Computed values

[r²SCAN] MgYZn [P63/mmc]: nearest-neighbour Y–Zn distance = 2.90 angstrom, nearest-neighbour Mg–Mg distance = 3.06 angstrom
[r²SCAN] EuO24P6Zr4 [R-3]: opposite-spin valence band edge below the VBM = 4.07 eV, spin splitting between the conduction band edges = 0.09 eV
[r²SCAN] MgPt3 [Cmmm]: avg. Im ε_inter for λ from 800 to 2500 nm = 35
[r2SCAN+rVV10] C13H18N2O2S [P-1]: m* of holes at 2° from the c-axis = 4.2 m₀, hole effective mass m_h* at 17° to the [110] axis = 9.6 m₀
[HSE06] Br6LiRbTc [P-31c]: calculated E_g (direct) = 2.87 eV
[r²SCAN] HfPd9Zn2 [P4/mmm]: mean Bader atomic volume of hafnium = 12.1 Å³, mean Bader atomic volume of palladium = 16.1 Å³, mean Bader atomic volume of zinc = 11.5 Å³
[HSE06] Cr2O7Zn2 [Cm]: calculated bandgap = 2.0 eV
[r²SCAN] Ba2Au4Ga3Bi [P-4m2]: principal component of the electric field gradient at the barium site = -2.30 ×10²¹ V/m², electric field gradient asymmetry η at the barium nucleus = 0.46, Ba quadrupolar coupling magnitude = 13.1 MHz, frequency of the uppermost Ba NQR line = 6.79 MHz, principal component of the electric field gradient at the bismuth site = -33.9 ×10²¹ V/m², electric field gradient asymmetry η at the bismuth nucleus = 0.00
[r2SCAN+U] CsK4O12Pu3 [C2/m]: mean atomic volume = 17 Å3/atom
[r2SCAN+rVV10] LaSb6Sc5 [C2/m]: N(E_F) with SOC = 0.14 per eV per atom
[HSE06] Ag2Se4Tl2U [C2/m]: calculated E_g (direct) = 1.64 eV
[r²SCAN] IrSSe2Y4 [Imma]: Y 4d partial density of states at the Fermi level per eV per Y atom = 0.91, Ir 5d partial density of states at the Fermi level per eV per Ir atom = 0.22, Se 4p partial density of states at the Fermi level per eV per Se atom = 0.096, S 3p partial density of states at the Fermi level per eV per S atom = 0.075
[r²SCAN] CaLaPd2Ge4 [Amm2]: formation energy = -0.8 eV/atom
[r²SCAN] Cu5Mg2Zn5 [Pmmm]: product of resistivity and electron mean free path along the least favourable axis = 10.7 ×10⁻¹⁶ Ω m²
[r²SCAN] Cu2SnY [P63/mmc]: formation energy = -0.4 eV/atom
[r²SCAN] BiIn2O8Ru [Cmmm]: ⟨q_Bader⟩(Bi) = 2.51 e, ⟨q_Bader⟩(In) = 2.03 e, ⟨q_Bader⟩(Ru) = 2.15 e, ⟨q_Bader⟩(O) = -1.09 e